Hf3AlC2 MAX phase | DFT (PBEsol) | density of states within about 0.4 eV of the Fermi level 0.253 states/eV per atom | shear modulus (Hill average) 127.0 GPa | Young's modulus (Hill average) 302.8 GPa | elastic constant C11 356.9 GPa | elastic constant C12 80.29 GPa | elastic constant C13 77.93 GPa
W5MoN6 [P-6m2] | DFT (PBEsol) | density of states within about 0.4 eV of the Fermi level 0.510 states/eV per atom
TiRuO4 [P21/c] | DFT (PBE) | density of states within about 0.4 eV of the Fermi level 0.648 states/eV per atom | spin polarisation near the Fermi level -19.06 % | largest spin moment on one atom 0.369 μB
Pt5Ir3Si8 [Pm], external pressure of 4.5 GPa | r2SCAN meta-GGA | density of states within about 0.4 eV of the Fermi level 0.169 states/eV per atom
Mo6Cu7 [R-3m], biaxially strained by +3% in the (0001) plane | SCAN | density of states within about 0.4 eV of the Fermi level 0.743 states/eV per atom
NbMnFe4 [P-6m2] | DFT (PBE) | density of states within about 0.4 eV of the Fermi level 1.054 states/eV per atom | spin polarisation near the Fermi level 2.29 % | largest spin moment on one atom 3.297 μB
Fe2GeS4 [Fd-3m], +1.6% biaxial strain in the (001) plane, other dimensions held | DFT (PBEsol) | density of states within about 0.4 eV of the Fermi level 0.602 states/eV per atom | mean in-plane stress, positive in tension 3.580 GPa
TaWMo2Te8 [P3m1] | DFT-LDA | density of states within about 0.4 eV of the Fermi level 0.269 states/eV per atom
Ta5N6 [P63/mcm] | WC (remark: doubtful) | density of states within about 0.4 eV of the Fermi level 0.280 states/eV per atom
ordered W0.75Mo0.25Se0.75Te1.25 [Pm], ε_[010] = +1.6%, uniaxial | DFT-LDA | density of states within about 0.4 eV of the Fermi level 0.291 states/eV per atom
HfIr3Rh3As4 [Amm2], biaxially strained by -1% in the (100) plane | DFT (PBE) | density of states within about 0.4 eV of the Fermi level 0.513 states/eV per atom | energy relative to the unstrained cell 2.056 meV/atom | mean in-plane stress, positive in tension -2.050 GPa
Be2Mn [P63/mmc], -0.8% biaxial strain in the (0001) plane | DFT (PBEsol) | density of states within about 0.4 eV of the Fermi level 0.620 states/eV per atom | energy relative to the unstrained cell 1.737 meV/atom | mean in-plane stress, positive in tension -3.966 GPa
WVSe2Te2 [P3m1], cell parameters taken from WMoSe2Te2 | rev-vdW-DF2 | density of states within about 0.4 eV of the Fermi level 0.364 states/eV per atom | spin polarisation near the Fermi level -21.95 % | largest spin moment on one atom 0.815 μB
TaTi3S8 [P-3m1] | PBE+D3(BJ) | density of states within about 0.4 eV of the Fermi level 0.286 states/eV per atom
TaW2MoSe8 [P3m1], biaxially strained by -3.6% in the (0001) plane | r2SCAN meta-GGA | density of states within about 0.4 eV of the Fermi level 0.227 states/eV per atom
theta-Al2Cu | DFT (PBEsol) | density of states within about 0.4 eV of the Fermi level 0.343 states/eV per atom
HfTaMoC3 [P-3m1], P-3m1 order with 0% unlike pairs | DFT (PBEsol) | density of states within about 0.4 eV of the Fermi level 0.345 states/eV per atom | energy relative to the P3m1 order 17.22 meV/atom
Ba2SbVO6 [P4/mmm], spin-polarized, FM | LAK (remark: doubtful: the average over energy may be far from the value at the Fermi level itself, and can even change the other way) | density of states within about 0.4 eV of the Fermi level 0.239 states/eV per atom
InLiO [C2/m], external pressure of 2 GPa | rev-vdW-DF2 | density of states within about 0.4 eV of the Fermi level 0.136 states/eV per atom
MnFe2Ga [I4/mmm] | DFT (PBEsol) | density of states within about 0.4 eV of the Fermi level 0.846 states/eV per atom | largest spin moment on one atom 2.231 μB
RuCoSi4 [R-3m], external pressure of 4 GPa | DFT (PBEsol) | density of states within about 0.4 eV of the Fermi level 0.385 states/eV per atom
CuZnCr4O8 [I-4m2], +3.6% (100) biaxial strain, out-of-plane dimension fixed | DFT (PBEsol) | density of states within about 0.4 eV of the Fermi level 0.372 states/eV per atom | spin polarisation near the Fermi level -9.99 % | largest spin moment on one atom 2.257 μB | energy relative to the unstrained cell 30.01 meV/atom
HfWTi2O8 [Pmmm] | DFT (PBE) (remark: doubtful) | density of states within about 0.4 eV of the Fermi level 0.409 states/eV per atom | spin polarisation near the Fermi level 36.57 %
TiMoS3Se [P3m1], biaxially strained by +0.75% in the (0001) plane | DFT-LDA | density of states within about 0.4 eV of the Fermi level 0.300 states/eV per atom